Calculated properties

HSE06 predicts that a substitutional Li impurity at the Zn site in IGZO (InGaZnO4) in P2/m (Ga and Zn ordered in rows, charge +1, spin 1, about C1 symmetry, nucleus: O with 1 Ga at 1.91 Å, 1 Li at 1.97 Å and 1 Zn at 2.03 Å, with the most spin, mean of 2 alike) has a principal ¹⁷O hyperfine value (smallest in size) of 36.1 MHz, a principal ¹⁷O hyperfine value (middle in size) of 36.9 MHz, a principal ¹⁷O hyperfine value (largest in size) of -150 MHz and a core-polarization part of the isotropic ¹⁷O hyperfine coupling of 53.3 MHz.
rev-vdW-DF2//r2SCAN+rVV10 predicts that the reaction O-H* + O-SiPh(OMe)2* → (O)2SiPh(OMe)* + MeOH (later ligand exchange; following O-H* + SiPh(OMe)3 → O-SiPh(OMe)2* + MeOH; the grafted Si is bonded to one O of the surface) on amorphous SiO2 with 4.1 OH per nm² (1.45 nm² cell) (remark: r2SCAN+rVV10 missed its lab check on barriers; a lower path may exist; may be largely strain; one patch of a glass that a learned potential made) has an activation barrier of 1.70 eV and a reverse barrier (from the adsorbed products) of 0.75 eV.